When a $\mathrm{S_{O}}$ center in rocksalt ZnO (#225) (1 in every 16 substituted) is calculated with AM05 (remark: doubtful: it includes the strain energy of another functional's geometry), the substitution energy E$_{sub}$ is 3.1 eV.
When a $\mathrm{C_{N}}$ center (site 5 of 6) in Al$_{5}$ScN$_{6}$ (#8) (1 in every 18 substituted) is calculated with RPBE (remark: doubtful: it includes the strain energy of another functional's geometry), the substitution energy E$_{sub}$ is 4.3 eV.
When a $\mathrm{In_{Si}}$ center (site 2 of 2) in SiGe (#24) (1 in every 16 substituted) is calculated with WC (remark: doubtful: it includes the strain energy of another functional's geometry), the substitution energy E$_{sub}$ is 0.9 eV.
We ran r2SCAN+D3(BJ) on S substituting for Br in Al2Se2ClBr (Pmm2) (under -1.2% of biaxial strain in the (001) plane (on the ordered crystal's own axes), 1 in 4) (remark: doubtful: it includes the strain energy of another functional's geometry) and found that its substitution energy E$_{sub}$ is 1.5 eV.
When a $\mathrm{Au_{Cu}}$ center in θ-CuAl$_{2}$ (1 in every 8 substituted) is calculated with LDA, the substitution energy E$_{sub}$ is -0.2 eV.
When a $\mathrm{N_{C}}$ center (site 2 of 5) in TiSi$_{4}$C$_{5}$ (#160) (1 in every 20 substituted) is calculated with SevenNet-0 (machine-learned potential), the substitution energy E$_{sub}$ is -1.6 eV.
We ran PET-OMat-S (machine-learned potential) on a $\mathrm{Sb_{Si}}$ center in TiSiC$_{2}$ (#160) (biaxially strained by -1% in the ordered crystal's own (0001) plane, 1 out of 16) and found that its substitution energy E$_{sub}$ is 2.1 eV.
When a $\mathrm{C_{As}}$ center in InGaAsSb (#160) (1 in every 7 substituted) is calculated with SevenNet-0 (machine-learned potential), the substitution energy E$_{sub}$ is 3.1 eV.